Calculated properties

ωB97X-D3(BJ) predicts that gaseous SiHMeCl2⁺ (doublet, cation of: dichloro(methyl)silane) has an angle between the Si–Cl and Si–H bonds of 117 deg.